Calculated properties

PBE predicts that W4Ti (I4/m) has a density of 16.19 g/cm³, a mean distance to the nearest neighbour of 2.741 Å, a lattice constant a of 7.119 Å, a lattice constant c of 3.170 Å and a mean distance from the Ti site to its 8 nearest neighbours of 2.772 Å.